1. BeAg2PbO4 in I-4, no. 82: MACE-MPA-0 (machine-learned potential) lowest optical phonon frequency at Γ (imaginary shown as negative) 50.13 cm-1